compound & symmetry & method & computed band gap [eV] \\
\hline
EuZr₄S₈ & R3̄m & DFT-r2SCAN & 0.0 \\
KGeH₂F₈ & P1̄ & DFT-HSE06 & 2.8 \\
PaHCl₂ & P6₃/mmc & r2SCAN+rVV10 & 0.0 \\
K2CdNpS4 & P2/m & DFT-HSE06 & 2.3 \\
BaMg₂InSn & P4/nmm & DFT-r2SCAN & 0.0 \\
Ca₂GeSe₃ & Immm & DFT-HSE06 & 1.9 \\
Ba₂Nb₆O₁₅(TeO₃)₂ & C2/m & DFT-HSE06 & 3.7 \\
CoAsP & Pmn21 & DFT-HSE06 & 0.0 \\